DFT results

Within DFT-LDA, Co2P in Fm-3m (+0.75% biaxial strain in the (001) plane) (remark: without LO-TO splitting) is found to have a highest optical phonon frequency at Γ of 436 cm-1. CoAl2 in P-3m1 (at 2 GPa) was studied in DFT (PBEsol) (remark: without LO-TO splitting), where its highest optical phonon frequency at Γ equals 360 cm-1. Sr2HfLaO6 in Fm-3m was studied in SevenNet-l3i5 (machine-learned potential) (remark: without LO-TO splitting), where its highest optical phonon frequency at Γ equals 743 cm-1. tetragonal Rb2CaH4 in I4/mmm (-1% biaxial strain in the (110) plane) was studied in WC (remark: without LO-TO splitting), where its highest optical phonon frequency at Γ equals 1181 cm-1. trigonal CdZn2S2Se in P3m1 was studied in DFT (PBEsol) (remark: without LO-TO splitting), where its highest optical phonon frequency at Γ equals 333 cm-1. An isolated sheet of ZrSSe (+0.5% biaxial strain in its plane) was studied in SevenNet-l3i5+D3(BJ) (machine-learned potential) (remark: without LO-TO splitting), where its highest optical phonon frequency at Γ equals 339 cm-1. Fe6PtNi in P4/mmm was studied in SevenNet-0 (machine-learned potential) (remark: doubtful: it relaxed to a cell whose proportions differ from the given one's by over 8%; without LO-TO splitting), where its highest optical phonon frequency at Γ equals 259 cm-1. Within DFT (PBE), orthorhombic WMo in Cmmm (+1.5% biaxial strain in the (010) plane, other dimensions held) (remark: without LO-TO splitting) is found to have a highest optical phonon frequency at Γ of 227 cm-1. Within PET-OMat-S (machine-learned potential), stannite Cu2ZnGeTe4 (+3% uniaxial strain along [001]) (remark: without LO-TO splitting) is found to have a highest optical phonon frequency at Γ of 211 cm-1. trigonal Ga4PAs2Sb in P3m1 was studied in MACE-MPA-0+D3(BJ) (machine-learned potential) (remark: without LO-TO splitting), where its highest optical phonon frequency at Γ equals 362 cm-1. SnSi3 in Pmn21 was studied in GFN1-xTB (tight binding) (remark: without LO-TO splitting), where its highest optical phonon frequency at Γ equals 478 cm-1. beta-lithium aluminide was studied in PBE+D3(BJ) (remark: without LO-TO splitting), where its highest optical phonon frequency at Γ equals 388 cm-1.